Computed values

Crystal & Space group & System & Theory & Remark & out-of-plane strain normal to (11-20) [%] \\
\hline
AgIn & P-6m2, no. 187 & +1% biaxial strain parallel to (11-20) & PBEsol & - & -1.953 \\
ordered TiSi$_{0.5}$Ge$_{0.5}$ & P-6m2, no. 187 & -2% biaxial strain parallel to (11-20) & PBEsol & - & 3.377 \\
GaAlSb2 & P3m1 & -1% biaxial strain in the (11-20) plane & PBEsol & - & 0.671 \\
Ga$_{6}$SbAs$_{5}$ & P3m1, no. 156 & +4.5% biaxial strain parallel to (11-20) & PBEsol & - & -2.264 \\
AlGaMgO$_{4}$ & R3m, no. 160 & +1.2% biaxial strain parallel to (11-20) & PBEsol & - & -1.226 \\
Cu$_{2}$CdSnO$_{4}$ & P-3m1, no. 164 & -0.8% biaxial strain parallel to (11-20) & r2SCAN & - & 0.945 \\
Mg$_{2}$Cd$_{2}$HgSe$_{5}$ & P3m1, no. 156 & -1.5% biaxial strain parallel to (11-20) & PBE & - & 1.632 \\
Li16Nb2N8O & R-3 & +0.75% biaxial strain in the (11-20) plane & PBE & - & -0.436 \\
InGaO$_{3}$ & R32, no. 155 & -0.5% biaxial strain parallel to (11-20) & PBE & - & 0.435 \\
MgPbSSe & R3m, no. 160 & -2.4% biaxial strain parallel to (11-20) & PBE & - & 2.174 \\
Zr2TaNbN4 & P-6m2 & +0.75% biaxial strain in the (11-20) plane & PBE & - & -0.459 \\
2H-copper indium oxide & P6$_{3}$/mmc, no. 194 & +1.6% biaxial strain parallel to (11-20) & PBE & - & -1.478 \\
manganese bismuthide (MnBi) & P6$_{3}$/mmc, no. 194 & -0.75% biaxial strain parallel to (11-20) & LDA & - & 0.629 \\
RhCo & R-3m, no. 166 & +1.2% biaxial strain parallel to (11-20) & PBE & - & -0.695 \\
Zn₃SSeTe & P3m1 & +1.5% biaxial strain parallel to (11-20) & PBE & - & -1.073 \\
GaFeO$_{3}$ & R32, no. 155 & -1.2% biaxial strain parallel to (11-20) & PBE & not the ground state & 1.061 \\
Nb$_{5}$N$_{6}$ & P6$_{3}$/mcm, no. 193 & -2% biaxial strain parallel to (11-20) & r2SCAN & - & 1.386 \\
Mg$_{17}$La$_{2}$ & P6$_{3}$/mmc, no. 194 & -1% biaxial strain parallel to (11-20) & PBE & - & 0.538 \\
Li$_{2}$CdMn$_{3}$O$_{8}$ & R-3m, no. 166 & +1.5% biaxial strain parallel to (11-20) & PBE & - & -0.676 \\
rhombohedral LaAlO3 & R-3c & +1% biaxial strain in the (11-20) plane & PBEsol & - & -0.775 \\
TiPt$_{3}$SSe$_{7}$ & P3m1, no. 156 & -1.2% biaxial strain parallel to (11-20) & PBE+D3(BJ) & - & 0.652 \\
MgCdZn$_{2}$O$_{4}$ & P3m1, no. 156 & +2% biaxial strain parallel to (11-20) & PBEsol & - & -2.208 \\
ordered Sn$_{0.125}$Si$_{0.375}$Ge$_{0.5}$ & P3m1, no. 156 & -0.5% biaxial strain parallel to (11-20) & PBEsol & - & 0.286 \\
TiWGe & P-62m, no. 189 & +1% biaxial strain parallel to (11-20) & r2SCAN & - & -1.161 \\
hexagonal Na3Sb & P63/mmc & -2.4% biaxial strain in the (11-20) plane & PBEsol & - & 1.066 \\
SbVSe4 & P-6m2 & +3% biaxial strain in the (11-20) plane & PBE+D3(BJ) & - & -1.241 \\
GeBiSb3Te7 & P3m1 & -1.5% biaxial strain in the (11-20) plane & rev-vdW-DF2 & - & 0.868 \\
ordered AlP$_{0.5}$Sb$_{0.5}$ & R3m, no. 160 & -2.4% biaxial strain parallel to (11-20) & PBEsol & - & 1.745 \\
Mg$_{2}$Cd$_{3}$Zn$_{3}$O$_{8}$ & P3m1, no. 156 & +2.4% biaxial strain parallel to (11-20) & PBEsol & - & -2.710 \\
Cd$_{5}$ZnTe$_{6}$ & P3m1, no. 156 & +2.25% biaxial strain parallel to (11-20) & LDA & - & -2.100 \\
HfMoN2 & P-3m1 & +2% biaxial strain in the (11-20) plane & PBE & - & -1.294 \\
ordered SnS$_{1.5}$Se$_{0.5}$ & P3m1, no. 156 & -1.5% biaxial strain parallel to (11-20) & PBE+D3(BJ) & - & 0.599 \\